DFT results

Task: estimate the r²SCAN result for tetragonal Nb<sub>3</sub>Ta<sub>2</sub>Ti (#123) (remark: without LO-TO splitting).
Answer: ω<sub>max</sub>(Γ) 209 1/cm

Q: What does GGA-PBEsol give for rhombohedral ordered GaP<sub>0.4</sub>Sb<sub>0.6</sub> (#160) (remark: without LO-TO splitting)?
A: The ω<sub>max</sub>(Γ) is 349 1/cm.

Task: estimate the GGA-PBEsol result for InGa5P3Sb3 (P3m1) (-1% biaxial strain in the (11-20) plane) (remark: without LO-TO splitting).
Answer: ω<sub>max</sub>(Γ) 355 1/cm

Q: What does r²SCAN give for monoclinic AsCa<sub>2</sub>O<sub>7</sub>V (#8) (uniaxial strain ε = -0.5% along [100]) (remark: without LO-TO splitting)?
A: The ω<sub>max</sub>(Γ) is 940 1/cm.

Task: estimate the r²SCAN result for rhombohedral ordered AlP<sub>0.25</sub>As<sub>0.5</sub>Sb<sub>0.25</sub> (#160) (uniaxial strain ε = +3% along [0001]) (remark: without LO-TO splitting).
Answer: ω<sub>max</sub>(Γ) 413 1/cm

Task: estimate the HSE06 result for orthorhombic CuZn<sub>3</sub> (#47) (remark: doubtful: it relaxed to a cell whose proportions differ from the given one's by over 8%; without LO-TO splitting).
Answer: ω<sub>max</sub>(Γ) 191 1/cm

Q: What does r²SCAN give for hexagonal Fe<sub>3</sub>Zn (#187) (remark: without LO-TO splitting)?
A: The ω<sub>max</sub>(Γ) is 367 1/cm.

Q: What does GGA-PBEsol give for trigonal LaLi<sub>2</sub>S<sub>3</sub> (#164) (remark: without LO-TO splitting)?
A: The ω<sub>max</sub>(Γ) is 269 1/cm.

Q: What does PET-OMat-S (machine-learned potential) give for LaRu2GeP (I4mm) (remark: without LO-TO splitting)?
A: The ω<sub>max</sub>(Γ) is 348 1/cm.

Q: What does GGA-PBEsol give for rhombohedral IO<sub>3</sub>Rb (#160) (remark: without LO-TO splitting)?
A: The ω<sub>max</sub>(Γ) is 706 1/cm.

Q: What does GGA-PBEsol give for Ag2Au3Zn (P4/mmm) (on the lattice of Ag2Pd3Zn) (remark: without LO-TO splitting)?
A: The ω<sub>max</sub>(Γ) is 220 1/cm.

Q: What does HSE03 give for tetragonal F<sub>2</sub>FeO<sub>2</sub>Pb<sub>2</sub> (#139) (remark: without LO-TO splitting)?
A: The ω<sub>max</sub>(Γ) is 447 1/cm.

Task: estimate the PET-OMat-S (machine-learned potential) result for monoclinic ordered PbSi<sub>0.5</sub>Ge<sub>1.5</sub> (#8) (pressurized to 2 GPa) (remark: without LO-TO splitting).
Answer: ω<sub>max</sub>(Γ) 362 1/cm

Q: What does PBEsol+D3 give for hexagonal AsLiSr (#187) (remark: without LO-TO splitting)?
A: The ω<sub>max</sub>(Γ) is 418 1/cm.

Q: What does GGA-PBEsol give for trigonal O<sub>6</sub>Sc<sub>2</sub>SrTi (#164) (remark: without LO-TO splitting)?
A: The ω<sub>max</sub>(Γ) is 787 1/cm.

Q: What does rVV10 give for Pb2SnBr6 (R-3m) (at 2 GPa) (remark: without LO-TO splitting)?
A: The ω<sub>max</sub>(Γ) is 165 1/cm.

Task: estimate the r²SCAN+rVV10 result for ottemannite S<sub>3</sub>Sn<sub>2</sub> ((001) plane strained biaxially by -1.5%) (remark: without LO-TO splitting).
Answer: ω<sub>max</sub>(Γ) 326 1/cm

Task: estimate the r²SCAN result for Sc6O (P-31m) (-1.5% uniaxial strain along [0001]) (remark: without LO-TO splitting).
Answer: ω<sub>max</sub>(Γ) 364 1/cm

Task: estimate the GGA-PBEsol result for CuBiS2 (Pnma) (remark: without LO-TO splitting).
Answer: ω<sub>max</sub>(Γ) 324 1/cm

Q: What does GGA-PBEsol give for tetragonal O<sub>6</sub>Sc<sub>2</sub>Sr<sub>3</sub> (#139) ((001) plane strained biaxially by +1.2%) (remark: without LO-TO splitting)?
A: The ω<sub>max</sub>(Γ) is 682 1/cm.

Task: estimate the HSE06 result for tetragonal AuGaZn<sub>2</sub> (#123) (remark: without LO-TO splitting).
Answer: ω<sub>max</sub>(Γ) 200 1/cm

Task: estimate the MACE-MPA-0 (machine-learned potential) result for rhombohedral GaHNa (#166) (remark: without LO-TO splitting).
Answer: ω<sub>max</sub>(Γ) 1399 1/cm

Task: estimate the HSE06 result for tetragonal BaIn<sub>3</sub>Mg (#119) ((001) plane strained biaxially by +1%) (remark: without LO-TO splitting).
Answer: ω<sub>max</sub>(Γ) 188 1/cm

Q: What does PET-MAD-S 1.6+D3(BJ) (machine-learned potential) give for orthorhombic AsGeSe (#52) ((001) plane strained biaxially by +1.5%) (remark: without LO-TO splitting)?
A: The ω<sub>max</sub>(Γ) is 307 1/cm.